Relaxed structures from a DFT study of Cd on Ga's site at the threading mixed (a+c) dislocation in GaN (P63mc)

They can include metastable forms and reference structures, such as a clean host or a free molecule. Learned potentials proposed many of the starting structures, and made any amorphous part.

The defect in the dipole's cell (CdGa335N336, charge -1), relaxed in r2SCAN:
672
Lattice="19.2073 -19.3712 2.4399 18.9034 19.3712 -3.2153 0 0 10.3674" pbc="T T T"
N 16.953 11.995 -1.863
N 21.708 9.214 -1.77
N 20.169 11.984 -1.754
N 23.336 11.994 -1.79
N 15.48 14.844 -1.809
N 18.73 14.766 -1.657
N 21.923 14.761 -1.634
Ga 28.049 7.443 -1.495
Ga 13.675 10.171 -1.548
Ga 15.294 7.293 -1.377
Ga 26.452 10.159 -1.37
N 20.633 17.533 -1.432
N 17.458 17.568 -1.443
Ga 16.892 10.12 -1.271
Ga 15.337 12.951 -1.315
Ga 24.917 7.421 -1.193
Ga 23.301 10.156 -1.175
Ga 24.939 12.913 -1.184
Ga 26.629 4.712 -1.107
Ga 18.547 7.351 -1.133
Ga 21.759 7.387 -1.077
Ga 20.115 10.132 -1.143
Ga 18.573 12.898 -1.125
Ga 21.775 12.905 -1.087
Ga 17.155 15.699 -0.999
Ga 20.337 4.613 -0.901
Ga 23.514 4.645 -0.924
Ga 20.36 15.67 -0.937
Ga 28.589 2.094 -0.772
Ga 25.464 1.914 -0.676
Ga 19.085 18.451 -0.715
Ga 35.359 0.976 -0.638
Ga 32.266 1.207 -0.62
Ga 19.145 1.822 -0.612
Ga 22.306 1.865 -0.617
N 32.705 4.856 -0.531
Ga 30.308 -0.482 -0.45
Ga 21.064 -0.927 -0.283
Ga 24.225 -0.888 -0.305
Ga 27.364 -0.806 -0.312
N 7.084 4.641 -0.28
Ga 34.2 3.81 -0.169
Ga 12.852 0.535 -0.119
N 10.354 4.576 -0.11
N 8.862 7.398 -0.061
Ga 26.216 -3.629 0.037
Ga 9.884 0.838 0.033
Ga 3.574 0.917 0.049
Ga 6.736 0.91 0.04
N 31.304 -4.388 0.12
N 10.522 10.209 0.102
N 12.117 7.327 0.223
Ga 16.794 -3.801 0.318
Ga 29.492 -3.535 0.256
Ga 5.449 3.695 0.262
Ga 8.656 3.663 0.333
N 29.465 4.825 0.263
Ga 28.024 -6.371 0.366
N 13.712 4.411 0.406
N 27.98 7.481 0.441
N 13.719 10.183 0.425
Cd 31.249 3.626 0.458
Ga 7.211 6.47 0.454
Ga 11.927 3.575 0.561
Ga 10.428 6.414 0.642
N 15.326 7.285 0.596
N 26.402 10.188 0.574
Ga 31.271 -6.28 0.728
N 12.2 -4.773 0.72
N 16.915 10.123 0.695
N 15.374 12.968 0.653
Ga 15.397 -6.591 0.825
N 26.565 4.688 0.831
N 18.562 7.332 0.83
N 24.887 7.42 0.752
N 20.113 10.135 0.814
N 23.276 10.168 0.775
N 18.572 12.916 0.835
N 24.892 12.947 0.765
N 10.639 -7.436 0.878
N 17.128 4.506 0.937
Ga 29.617 6.566 0.875
N 21.757 7.375 0.877
Ga 12.08 9.209 0.869
N 21.749 12.928 0.867
N 33.481 -1.651 1.005
N 23.512 4.621 1.026
Ga 13.671 6.29 1.021
N 17.134 15.724 0.962
N 20.325 15.702 1.02
N 20.358 4.581 1.058
Ga 28.018 9.271 1.059
Ga 13.69 12.063 1.074
N 7.548 -7.387 1.236
Ga 13.844 -4.071 1.181
N 28.638 2.007 1.175
Ga 15.273 9.178 1.193
N 19.047 18.492 1.238
Ga 12.273 -6.589 1.327
N 9.224 -4.666 1.265
Ga 33.132 -3.527 1.253
N 35.376 1.022 1.32
N 32.262 1.323 1.326
N 19.17 1.779 1.348
N 22.333 1.831 1.34
N 25.491 1.869 1.282
Ga 26.508 6.532 1.315
Ga 24.879 9.248 1.345
N 16.014 1.635 1.362
Ga 28.203 3.856 1.4
Ga 16.95 6.402 1.411
Ga 18.508 9.2 1.409
Ga 16.931 11.983 1.353
Ga 23.339 11.991 1.443
Ga 15.446 14.801 1.402
Ga 10.69 -9.244 1.492
N 6.159 -4.608 1.496
N 30.289 -0.518 1.463
Ga 23.373 6.478 1.528
Ga 21.716 9.225 1.46
Ga 20.156 11.976 1.472
N 11.205 -1.987 1.565
N 24.246 -0.929 1.649
N 27.376 -0.857 1.637
Ga 15.613 3.506 1.6
Ga 20.189 6.451 1.558
Ga 18.702 14.745 1.565
Ga 21.902 14.745 1.595
N 8.06 -1.851 1.684
N 14.77 -1.362 1.711
N 17.908 -1.059 1.731
N 21.086 -0.968 1.674
Ga 35.142 -0.855 1.74
Ga 25.133 3.73 1.698
Ga 9.163 -6.507 1.777
Ga 10.83 -3.826 1.847
N 4.898 -1.834 1.759
N 12.835 0.565 1.81
Ga 18.812 3.651 1.756
Ga 21.996 3.697 1.782
N 34.12 3.864 1.777
Ga 17.431 17.536 1.781
Ga 20.603 17.512 1.795
Ga 32.096 -0.575 1.906
N 19.877 -3.751 2.026
N 23.036 -3.714 1.955
N 26.245 -3.675 1.999
N 3.6 0.941 2.004
N 6.76 0.938 1.994
N 9.899 0.88 1.985
Ga 27.166 1.04 2.006
N 23.081 -14.724 2.119
Ga 7.766 -3.711 2.134
Ga 17.674 0.827 2.114
Ga 20.811 0.908 2.091
Ga 23.975 0.949 2.062
Ga 30.379 1.592 2.116
Ga 33.868 2.016 2.114
N 19.924 -14.72 2.179
N 21.625 -6.488 2.191
N 24.818 -6.459 2.178
N 29.52 -3.561 2.207
N 5.472 3.719 2.22
N 21.635 -11.978 2.264
N 24.831 -11.967 2.252
N 23.271 -9.224 2.261
N 26.488 -9.196 2.324
N 28.058 -6.397 2.331
N 16.772 -3.882 2.255
Ga 4.63 -3.693 2.254
Ga 14.656 0.575 2.258
N 8.686 3.698 2.295
N 16.839 -14.654 2.351
N 18.481 -11.964 2.413
N 20.095 -9.245 2.353
N 18.475 -6.536 2.37
Ga 19.561 -1.886 2.448
Ga 22.723 -1.842 2.397
Ga 25.888 -1.789 2.397
Ga 29.06 -1.654 2.379
Ga 12.886 -1.412 2.411
Ga 9.709 -1.006 2.387
N 7.233 6.488 2.415
Ga 19.619 -18.454 2.519
Ga 16.396 -2.037 2.538
Ga 3.348 -0.925 2.487
Ga 6.522 -0.932 2.451
N 11.959 3.595 2.519
N 16.938 -9.249 2.605
N 10.463 6.431 2.609
Ga 21.487 -15.684 2.718
N 15.339 -11.918 2.723
N 31.338 -6.289 2.707
Ga 21.495 -4.624 2.696
Ga 24.674 -4.583 2.677
Ga 11.566 1.697 2.718
Ga 2.049 1.847 2.729
Ga 5.215 1.85 2.71
Ga 8.387 1.816 2.726
N 30.991 3.621 2.66
Ga 18.361 -15.676 2.824
Ga 23.224 -12.907 2.849
Ga 23.239 -7.371 2.847
N 15.337 -6.557 2.764
Ga 27.933 -4.491 2.809
Ga 32.556 4.639 2.789
N 29.528 6.521 2.822
N 12.115 9.2 2.842
Ga 20.062 -12.918 2.929
Ga 21.696 -10.153 2.934
Ga 24.875 -10.124 2.912
Ga 20.088 -7.411 2.948
Ga 26.444 -7.324 2.906
Ga 18.39 -4.685 2.86
Ga 7.1 4.614 2.942
Ga 28.084 -10.11 3.039
N 13.781 -9.235 2.994
N 13.725 -3.776 2.997
N 13.733 6.3 2.999
N 27.963 9.242 3.001
N 13.715 12.07 3.048
Ga 16.931 -12.882 3.144
Ga 18.548 -10.163 3.105
Ga 29.678 -7.268 3.143
Ga 10.359 4.532 3.103
N 12.198 -11.894 3.175
Ga 16.966 -7.44 3.227
N 33.114 -3.535 3.205
Ga 8.85 7.381 3.156
N 15.304 9.174 3.165
N 12.211 -6.524 3.266
Ga 15.316 -4.722 3.325
N 26.437 6.485 3.263
N 24.847 9.232 3.292
Ga 10.488 10.199 3.314
N 16.953 11.995 3.32
Ga 15.408 -10.145 3.426
N 10.633 -9.203 3.432
Ga 31.345 -4.412 3.355
N 28.057 3.721 3.353
N 16.975 6.38 3.378
Ga 12.078 7.302 3.433
N 18.522 9.195 3.371
N 21.707 9.215 3.414
N 20.169 11.984 3.43
N 23.336 11.995 3.393
N 15.481 14.842 3.374
Ga 13.816 -12.839 3.544
N 15.538 3.52 3.535
Ga 29.675 4.713 3.507
N 20.175 6.426 3.515
N 23.332 6.447 3.48
N 18.73 14.766 3.527
N 21.923 14.761 3.549
N 25.051 3.673 3.644
Ga 13.756 4.421 3.645
Ga 13.675 10.17 3.635
Ga 13.835 -7.449 3.66
N 9.102 -6.462 3.721
N 35.113 -0.815 3.692
N 18.764 3.62 3.714
N 21.938 3.653 3.736
Ga 28.041 7.438 3.672
N 17.459 17.568 3.74
N 10.734 -3.738 3.783
N 32.081 -0.572 3.838
Ga 15.293 7.293 3.807
Ga 26.451 10.158 3.813
N 20.634 17.533 3.752
Ga 12.261 -10.121 3.85
Ga 16.892 10.12 3.912
Ga 15.337 12.949 3.869
Ga 12.348 -4.73 3.966
N 20.752 0.858 4.044
N 23.903 0.891 4.018
N 27.077 0.962 3.968
N 30.264 1.307 4.023
Ga 24.913 7.422 3.989
Ga 20.114 10.133 4.04
Ga 23.3 10.157 4.009
Ga 24.939 12.913 4
Ga 10.706 -7.421 4.122
N 7.7 -3.66 4.08
N 17.623 0.787 4.064
N 33.843 2.087 4.063
Ga 26.608 4.712 4.066
Ga 18.546 7.351 4.05
Ga 21.757 7.387 4.107
Ga 18.573 12.898 4.058
Ga 21.775 12.905 4.097
N 4.579 -3.653 4.206
Ga 33.468 -1.72 4.226
N 14.619 0.549 4.191
Ga 17.083 4.556 4.15
Ga 17.156 15.698 4.184
Ga 20.36 15.67 4.246
N 28.972 -1.776 4.337
N 12.829 -1.33 4.347
N 9.649 -0.953 4.347
Ga 20.333 4.613 4.283
Ga 23.505 4.646 4.26
N 19.508 -1.94 4.403
N 22.668 -1.895 4.351
N 25.833 -1.853 4.352
N 3.3 -0.884 4.442
N 6.465 -0.885 4.407
Ga 28.577 2.086 4.415
N 19.641 -18.423 4.475
Ga 7.575 -7.388 4.476
Ga 9.254 -4.694 4.509
N 16.392 -2.115 4.489
Ga 35.337 0.98 4.549
Ga 25.459 1.91 4.506
Ga 19.086 18.451 4.468
N 21.445 -4.665 4.648
N 24.643 -4.621 4.637
Ga 32.194 1.272 4.573
Ga 15.99 1.71 4.585
Ga 19.144 1.822 4.572
Ga 22.304 1.864 4.566
N 21.497 -15.66 4.672
Ga 6.152 -4.624 4.731
Ga 30.309 -0.523 4.732
N 11.502 1.781 4.676
N 2.003 1.888 4.682
N 5.172 1.89 4.665
N 8.348 1.865 4.683
N 18.342 -15.643 4.775
N 23.233 -12.891 4.804
N 23.219 -7.387 4.802
N 18.314 -4.742 4.805
N 27.918 -4.549 4.78
Ga 11.152 -2.075 4.798
N 32.559 4.807 4.763
N 20.054 -12.901 4.879
N 21.682 -10.151 4.885
N 24.881 -10.122 4.87
N 20.045 -7.43 4.896
N 26.447 -7.343 4.87
Ga 8.028 -1.886 4.91
Ga 14.739 -1.284 4.949
Ga 21.063 -0.929 4.901
Ga 24.223 -0.89 4.878
Ga 27.362 -0.812 4.87
N 7.082 4.641 4.904
N 28.108 -10.112 5.005
Ga 4.868 -1.856 4.987
Ga 17.888 -0.999 4.953
Ga 34.151 3.803 5.014
N 16.902 -12.862 5.088
N 18.515 -10.162 5.05
N 29.713 -7.288 5.117
Ga 12.852 0.535 5.064
N 10.353 4.576 5.074
N 8.861 7.397 5.123
Ga 18.101 -17.504 5.234
N 16.899 -7.473 5.17
Ga 23.012 -3.679 5.182
Ga 26.214 -3.632 5.221
Ga 9.884 0.839 5.217
Ga 3.57 0.919 5.232
Ga 6.734 0.91 5.223
Ga 23.105 -14.751 5.349
N 15.202 -4.814 5.262
N 31.302 -4.39 5.305
Ga 19.863 -3.714 5.259
N 10.522 10.209 5.286
Ga 19.947 -14.755 5.415
N 15.349 -10.167 5.368
Ga 21.622 -6.464 5.424
Ga 24.8 -6.432 5.404
Ga 29.485 -3.542 5.439
Ga 5.445 3.695 5.445
N 12.117 7.327 5.407
N 13.735 -12.87 5.493
Ga 21.656 -11.992 5.496
Ga 24.837 -11.977 5.477
Ga 23.273 -9.216 5.491
Ga 26.473 -9.19 5.545
Ga 16.793 -3.803 5.502
Ga 8.654 3.664 5.516
N 29.517 4.813 5.452
Ga 16.831 -14.708 5.595
Ga 20.114 -9.242 5.589
N 13.762 -7.482 5.601
Ga 18.493 -6.515 5.61
Ga 28.021 -6.375 5.55
N 13.711 4.412 5.589
Ga 7.21 6.47 5.638
N 27.965 7.478 5.613
N 13.719 10.183 5.608
Ga 18.513 -11.992 5.652
Ga 11.926 3.575 5.744
N 12.195 -10.141 5.791
Ga 16.974 -9.277 5.846
Ga 31.172 4.109 5.846
Ga 10.427 6.414 5.826
N 15.326 7.285 5.78
N 26.399 10.187 5.757
N 15.374 12.966 5.836
Ga 31.271 -6.282 5.912
N 12.2 -4.775 5.904
N 24.886 7.419 5.936
N 16.915 10.123 5.878
N 24.892 12.947 5.949
Ga 15.37 -11.996 5.952
Ga 15.394 -6.594 6.009
N 26.581 4.692 6.008
N 18.562 7.331 6.014
N 20.113 10.134 5.997
N 23.275 10.167 5.959
N 18.572 12.915 6.018
N 10.639 -7.439 6.062
N 17.128 4.506 6.121
Ga 29.596 6.61 6.057
N 21.756 7.375 6.061
Ga 12.079 9.209 6.053
N 21.749 12.927 6.051
N 17.134 15.722 6.145
Ga 13.835 -9.28 6.237
N 33.488 -1.657 6.189
N 20.36 4.581 6.243
N 23.518 4.622 6.211
Ga 13.67 6.29 6.205
Ga 28.014 9.273 6.243
N 20.326 15.701 6.203
Ga 13.689 12.062 6.258
Ga 12.254 -11.949 6.412
N 7.547 -7.388 6.419
N 9.224 -4.667 6.449
Ga 13.843 -4.074 6.364
Ga 33.132 -3.531 6.434
N 28.648 2.011 6.361
Ga 15.273 9.177 6.377
N 19.048 18.489 6.422
Ga 12.272 -6.591 6.51
N 35.372 1.024 6.505
N 32.255 1.328 6.514
N 16.015 1.634 6.546
N 19.171 1.779 6.531
N 22.335 1.832 6.524
N 25.497 1.872 6.465
Ga 26.502 6.533 6.507
Ga 24.878 9.248 6.529
Ga 16.931 11.982 6.537
Ga 28.193 3.844 6.597
Ga 16.95 6.402 6.595
Ga 18.508 9.2 6.593
Ga 21.716 9.224 6.644
Ga 23.339 11.991 6.627
Ga 15.448 14.798 6.586
Ga 10.689 -9.248 6.674
N 6.159 -4.608 6.679
N 11.205 -1.988 6.749
N 30.295 -0.524 6.651
Ga 20.189 6.451 6.742
Ga 23.371 6.479 6.713
Ga 20.156 11.976 6.656
Ga 18.703 14.743 6.748
N 24.248 -0.927 6.833
N 27.38 -0.855 6.819
Ga 15.615 3.505 6.785
Ga 21.903 14.744 6.778
N 8.06 -1.851 6.868
N 4.898 -1.834 6.943
N 14.771 -1.362 6.895
N 17.909 -1.059 6.915
N 21.086 -0.968 6.858
Ga 35.146 -0.854 6.925
Ga 18.814 3.651 6.94
Ga 25.14 3.733 6.882
N 34.158 3.868 6.946
Ga 9.163 -6.509 6.96
Ga 10.83 -3.827 7.031
N 12.835 0.565 6.994
Ga 21.999 3.697 6.966
Ga 17.433 17.532 6.965
Ga 20.605 17.51 6.979
N 23.036 -3.714 7.138
Ga 32.112 -0.576 7.073
N 18.052 -17.457 7.187
N 19.876 -3.752 7.21
N 26.245 -3.674 7.183
N 3.6 0.941 7.187
N 6.761 0.938 7.178
N 9.899 0.88 7.169
Ga 23.978 0.951 7.245
Ga 27.169 1.039 7.189
Ga 30.391 1.547 7.232
N 23.073 -14.724 7.303
Ga 7.766 -3.711 7.317
Ga 17.675 0.827 7.298
Ga 20.812 0.909 7.275
Ga 33.864 2.024 7.291
N 19.905 -14.719 7.364
N 21.631 -11.979 7.447
N 24.829 -11.968 7.435
N 23.27 -9.225 7.445
N 21.624 -6.488 7.375
N 24.818 -6.459 7.362
N 16.772 -3.883 7.439
Ga 4.63 -3.694 7.438
N 29.519 -3.56 7.392
Ga 14.656 0.575 7.441
N 5.474 3.719 7.403
N 16.786 -14.652 7.537
N 20.093 -9.246 7.537
N 26.487 -9.196 7.507
N 28.058 -6.397 7.516
N 8.687 3.698 7.479
N 18.474 -11.967 7.597
N 18.474 -6.538 7.553
Ga 19.561 -1.886 7.631
Ga 22.724 -1.84 7.58
Ga 25.89 -1.788 7.58
Ga 29.062 -1.656 7.565
Ga 12.887 -1.412 7.595
Ga 9.709 -1.007 7.57
Ga 6.522 -0.933 7.635
N 7.234 6.488 7.598
Ga 19.609 -18.45 7.703
Ga 16.397 -2.037 7.721
Ga 3.349 -0.925 7.671
N 11.959 3.594 7.703
N 31.059 3.759 7.67
N 16.935 -9.253 7.788
N 10.464 6.431 7.793
Ga 21.475 -15.683 7.901
N 15.332 -11.925 7.894
N 15.336 -6.558 7.948
N 31.338 -6.29 7.89
Ga 21.495 -4.624 7.879
Ga 24.674 -4.582 7.861
Ga 11.566 1.697 7.902
Ga 2.05 1.847 7.911
Ga 5.215 1.85 7.893
Ga 8.387 1.816 7.91
Ga 18.332 -15.671 8.002
Ga 23.221 -12.907 8.033
Ga 23.238 -7.371 8.031
Ga 18.39 -4.685 8.043
Ga 27.932 -4.491 7.993
Ga 32.691 4.711 7.971
N 29.539 6.542 7.993
N 12.115 9.2 8.026
Ga 20.057 -12.918 8.113
Ga 21.695 -10.154 8.117
Ga 24.874 -10.124 8.096
Ga 20.087 -7.412 8.132
Ga 26.444 -7.324 8.09
Ga 7.101 4.614 8.125
Ga 28.084 -10.111 8.223
N 13.779 -9.237 8.178
N 13.724 -3.777 8.18
N 13.733 6.3 8.183
N 27.965 9.242 8.184
N 13.715 12.07 8.232
Ga 16.927 -12.882 8.332
Ga 18.547 -10.164 8.288
Ga 29.678 -7.268 8.327
Ga 10.36 4.532 8.286
Ga 8.85 7.382 8.339
N 15.304 9.174 8.349
N 12.181 -11.883 8.352
Ga 16.965 -7.441 8.41
N 12.21 -6.526 8.45
N 33.115 -3.538 8.387
Ga 15.316 -4.722 8.509
Ga 31.346 -4.414 8.538
N 28.084 3.727 8.525
N 26.447 6.486 8.451
N 24.848 9.232 8.476
Ga 10.488 10.2 8.498
Ga 15.407 -10.144 8.608
N 10.627 -9.202 8.616
N 16.976 6.38 8.562
Ga 12.079 7.302 8.616
N 18.522 9.195 8.555
Ga 13.819 -12.785 8.724
N 15.54 3.52 8.719
Ga 29.685 4.754 8.721
N 20.177 6.427 8.699
N 23.335 6.447 8.664
Ga 13.835 -7.449 8.844
N 25.067 3.678 8.826
Ga 13.757 4.421 8.829
N 9.1 -6.461 8.904
N 35.113 -0.821 8.877
N 18.766 3.62 8.897
N 21.944 3.654 8.919
Ga 12.257 -10.11 9.037
N 10.734 -3.739 8.967
N 32.078 -0.588 9.011
Ga 12.348 -4.73 9.15
N 27.089 0.969 9.149
N 17.624 0.788 9.247
N 20.755 0.859 9.228
N 23.908 0.894 9.201
N 30.319 1.387 9.177
N 33.873 2.083 9.238
Ga 10.704 -7.419 9.306
N 7.7 -3.66 9.264
Ga 17.084 4.557 9.334
N 4.579 -3.654 9.389
Ga 33.469 -1.735 9.409
N 14.619 0.549 9.375
N 22.67 -1.892 9.534
N 25.836 -1.848 9.535
N 28.981 -1.747 9.517
N 12.829 -1.33 9.531
N 9.649 -0.953 9.53
N 19.509 -1.939 9.586
N 3.301 -0.885 9.626
N 6.466 -0.886 9.591
N 19.64 -18.423 9.658
Ga 7.574 -7.388 9.66
Ga 9.254 -4.693 9.693
N 16.393 -2.113 9.672
N 21.446 -4.663 9.831
N 24.645 -4.618 9.821
Ga 15.99 1.71 9.769
N 5.175 1.89 9.848
N 21.501 -15.661 9.854
Ga 6.152 -4.625 9.915
N 11.503 1.781 9.86
N 2.009 1.887 9.865
N 8.349 1.864 9.867
N 18.353 -15.642 9.951
N 23.235 -12.89 9.987
N 23.221 -7.386 9.985
N 18.316 -4.739 9.988
N 27.922 -4.54 9.964
Ga 11.152 -2.075 9.982
N 20.057 -12.899 10.062
N 21.684 -10.15 10.068
N 24.882 -10.121 10.054
N 20.047 -7.428 10.079
N 26.449 -7.34 10.054
Ga 8.028 -1.886 10.094
Ga 14.74 -1.284 10.133
Ga 17.889 -0.998 10.137
N 18.518 -10.158 10.233
N 28.109 -10.112 10.189
Ga 4.869 -1.857 10.171
N 16.907 -12.854 10.273
N 29.713 -7.287 10.301
Ga 18.101 -17.503 10.414
N 16.902 -7.466 10.352
N 15.203 -4.811 10.446
Ga 19.865 -3.712 10.442
Ga 23.014 -3.678 10.365
Ga 23.108 -14.751 10.532
N 15.358 -10.15 10.549
Ga 19.956 -14.755 10.597
N 13.754 -12.808 10.648
Ga 21.624 -6.462 10.607
Ga 24.802 -6.43 10.588
Ga 21.659 -11.991 10.68
Ga 24.838 -11.976 10.661
Ga 23.275 -9.215 10.674
Ga 26.474 -9.188 10.729
Ga 16.862 -14.703 10.779
Ga 18.52 -11.986 10.837
Ga 20.118 -9.239 10.773
N 13.764 -7.476 10.784
Ga 18.496 -6.511 10.794
N 12.197 -10.131 10.976
Ga 16.981 -9.267 11.031
Ga 15.388 -11.969 11.152
Ga 13.84 -9.273 11.422
Ga 12.271 -11.937 11.605
N 18.067 -17.459 12.368
